Computed values

formula; system; method; remark; energy of the transition state less that on the clean surface, both relative to the gas [eV]
the reaction MoF6* → MoF5* + F* on Mo(110) precovered with 5.3 H per nm²; 1.12 nm² cell; optB88-vdW//rev-vdW-DF2; "the same calculation in rev-vdW-DF2 missed its lab check on clean surfaces' barriers; DFT didn't follow the whole path; the saddle is mainly another motion than the bond's breaking; the clean surface's value is doubtful; further bonds break past the saddle; it binds differently on the clean surface"; -0.20